We ran LDA on Ge6SiC (P3m1, #156) (under biaxial strain of -1.5% in the (0001) plane) and found that its density of states within about 0.2 eV of the Fermi level is 0.092 states/eV per atom.